We ran HSEsol on a cadmium diarsenide(001) slab [No. 14] (film thickness 12.3 Å) and found that its IP is 5.31 eV.
We ran GGA-PBEsol on Sn_{Ga} in PtPdAgGa [No. 99] (1-in-8 replacement) and found that its energy of substitution is 0.97 eV.
When the (11-20) surface of Cs5CuSb2 [R-3m] (9.5 Å film) is calculated with HSE, the surface formation energy is 0.25 J/m2.
When VSiC2 [No. 156] is calculated with vdW-DF-cx, the density of states within about 0.4 eV of the Fermi energy is 0.380 states/eV per atom.
When the (100) surface of IrPt8 [I4/mmm] (8.3 Å film) is calculated with HSE, the vacuum work function is 5.57 eV.
We ran MACE-MPA-0 (machine-learned potential) on neutral V_{La} in BaMg3La2 [No. 123] (supercell size: 24 atoms, reference: pure elements) and found that its formation energy is 1.59 eV.
When a Zr3Cr2N5(100) slab [No. 12] (film thickness 13.1 Å) is calculated with HSE, the vacuum work function is 4.20 eV.
We ran GGA-PBEsol on TaNb3Co12 [No. 229] and found that its density of states within about 0.4 eV of the Fermi energy is 1.088 states/eV per atom and its E_mix (ref. TaCo3 and NbCo3, both Pm-3m) is 0.121 meV per atom.
When Hf2NiSi2 [No. 12] is calculated with HSE (remark: doubtful: the average over energy may be far from the value at the Fermi level itself, and can even change the other way), the density of states within about 0.4 eV of the Fermi energy is 0.364 states/eV per atom.
We ran r²SCAN on an In2ZrF6(010) slab [No. 12] (film thickness 15.5 Å) and found that its IP is 6.42 eV.
When neutral V_{As} in Sc7As2Te2 [No. 44] (supercell size: 33 atoms, reference: pure elements) is calculated with GGA-PBEsol, the formation energy is 4.00 eV.
We ran HSE on the (100) surface of BaMnRhP2 [I-4m2] (3.9 Å film) and found that its net magnetic moment μ is 0.87 μ_B/atom.
When neutral C_{i} in Ti4SnTe8 [No. 166] (26-site supercell) is calculated with optB86b-vdW (remark: doubtful), the M_tot per cell is 0.001 μ_B and the highest spin moment of any atom is 0.001 μ_B.
When a UFe2CSi(100) slab [No. 63] (film thickness 3.7 Å) is calculated with GGA-PBEsol, the mean NN distance is 1.981 angstrom, the separation of the film's two opposite outermost atomic planes is 2.644 angstrom and the minimum nearest-neighbour distance is 1.754 angstrom.
When a (100) thin film of Ag8Cu (~9 Å thick ({731} of the parent cubic lattice), outermost Ag replaced by Zn) is calculated with r²SCAN, the vacuum work function is 4.13 eV.
When a CdSiPAs(010) slab [No. 9] (film thickness 12.2 Å) is calculated with SCAN+rVV10 (remark: doubtful: it includes the strain energy of another functional's geometry), the surface formation energy is 0.84 J/m2.